Calculated properties

SmLi₂SbSe₄ (P2/m) by r2SCAN meta-GGA -> electron mass (along b) 0.19 m_e, electron mass (at 7° from c) 0.44 m_e, electron mass (at 7° from the normal to the bc plane) 0.82 m_e
Rb₃HPo (Pm3̄m) by r²SCAN+rVV10 -> electrons per atom (filled shells, Rb 4p) 6.0, band centre from the valence band top (filled shells, Rb 4p) -11.25 eV, electrons per atom (filled shells, H 1s) 1.6, band centre from the valence band top (filled shells, H 1s) -1.29 eV, electrons per atom (filled shells, Po 6p) 5.3, band centre from the valence band top (filled shells, Po 6p) -0.46 eV
Zr₂PrF₁₁ (Ibam) by r2SCAN meta-GGA -> shear modulus 47.4 GPa, Young's modulus 121 GPa, Poisson ratio 0.27, density 4.07 g/cm³, hydrostatic bulk modulus 84.0 GPa, universal anisotropy index 0.60
TaNi4Ga3 (R-3m) by r2SCAN meta-GGA -> elastic constant (C11) 288 GPa, elastic constant (C12) 145 GPa, elastic constant (C13) 134 GPa, elastic constant (C33) 277 GPa, elastic constant (C44) 45.8 GPa, elastic constant (C14) -26.7 GPa